Calculated properties

compound, system, functional, remark, "relaxation energy (charge +3, from the geometry of charge +2) [eV]", "Huang Rhys factor (charge +3, from the geometry of charge +2)", "effective phonon energy (charge +3, along the +3/+2 configuration coordinate) [meV]", "relaxation energy (charge +2, from the geometry of charge +3) [eV]", "Huang Rhys factor (charge +2, from the geometry of charge +3)", "effective phonon energy (charge +2, along the +3/+2 configuration coordinate) [meV]"
baddeleyite-type HfO₂, "Cu interstitial defect, total magnetization (μB): 0 for q = +3, 1 for q = +2", DD-r²SCAN, such values missed their lab check, 1.04, 21, 43, 1.15, 24, 42